First-principles data

Q: What does r2SCAN+rVV10 give for the free-standing (110) film of zinc blende GaN (F-43m) that is 10 cation layers thick (indexed on a 4.5 × 4.5 × 4.5 Å cell, 2×2 cell, with 3 HF taken up on each face per 57 Å² cell) (remark: not checked against measurements)?
A: The mean cation Bader charge in cation layer 1 (counted from the surface, mean of both faces) is 1.70 e, the mean cation Bader charge in cation layer 2 (counted from the surface, mean of both faces) is 1.62 e, the mean cation Bader charge in cation layer 3 (counted from the surface, mean of both faces) is 1.61 e, the mean cation Bader charge in cation layer 4 (counted from the surface, mean of both faces) is 1.61 e and the mean cation Bader charge in cation layer 5 (counted from the surface, mean of both faces) is 1.61 e.

Task: estimate the r2SCAN+rVV10 result for a vacuum-separated HfO2 (111) slab containing 6 cation planes and constructed from the non-centrosymmetric orthorhombic structure (space group Pca2_1) (polar axis c, with 1 × (OH⁻ added on the positive face and H⁺ added on the negative face) per 45 Å² cell) (remark: not checked against measurements).
Answer: mean cation Bader charge in cation layer 1 (counted from the polarization's positive face) 2.65 e, mean cation Bader charge in cation layer 2 (counted from the polarization's positive face) 2.66 e, mean cation Bader charge in cation layer 3 (counted from the polarization's positive face) 2.67 e, mean cation Bader charge in cation layer 4 (counted from the polarization's positive face) 2.66 e, mean cation Bader charge in cation layer 5 (counted from the polarization's positive face) 2.67 e and mean cation Bader charge in cation layer 6 (counted from the polarization's positive face) 2.64 e

Q: What does r2SCAN+rVV10 give for a slab model of the antipolar orthorhombic Pbca Hf0.5Zr0.5O2 (100) surface (free-standing, 6 cation layers) (indexed on a 10.0 × 5.2 × 5.1 Å cell, Hf and Zr in alternate planes, with 1 × (O added as a peroxide) on each face per 27 Å² cell) (remark: not checked against measurements)?
A: The mean cation Bader charge in cation layer 1 (counted from the surface, mean of both faces) is 2.62 e, the mean cation Bader charge in cation layer 2 (counted from the surface, mean of both faces) is 2.67 e and the mean cation Bader charge in cation layer 3 (counted from the surface, mean of both faces) is 2.67 e.

Task: estimate the r2SCAN+rVV10 result for an unsupported (0001)-oriented slab of 4 cation layers from the P-3m1 hexagonal polymorph of La2O3 (indexed on a 3.9 × 3.9 × 6.1 Å cell, 2×2 cell, with 5 HF taken up on each face per 53 Å² cell) (remark: not checked against measurements; the film left that phase as it relaxed, and what it became depends on the search; the phase may yet survive in DFT).
Answer: mean cation Bader charge in cation layer 1 (counted from the surface, mean of both faces) 2.25 e and mean cation Bader charge in cation layer 2 (counted from the surface, mean of both faces) 2.12 e

Q: What does r2SCAN+rVV10 give for a free-standing rutile (P42/mnm) GeO2(101) slab with 10 cation layers (bare) (remark: not checked against measurements)?
A: The mean cation Bader charge in cation layer 1 (counted from the surface, mean of both faces) is 2.45 e, the mean cation Bader charge in cation layer 2 (counted from the surface, mean of both faces) is 2.59 e, the mean cation Bader charge in cation layer 3 (counted from the surface, mean of both faces) is 2.59 e, the mean cation Bader charge in cation layer 4 (counted from the surface, mean of both faces) is 2.59 e and the mean cation Bader charge in cation layer 5 (counted from the surface, mean of both faces) is 2.59 e.

Task: estimate the r2SCAN+rVV10 result for the 2-cation-layer free-standing (001) slab of α-PbO2-structured SnO2 (Pbcn) (indexed on a 4.7 × 5.7 × 5.2 Å cell, bare) (remark: not checked against measurements; the film left that phase as it relaxed, and what it became depends on the search).
Answer: mean cation Bader charge in cation layer 1 (counted from the surface, mean of both faces) 2.47 e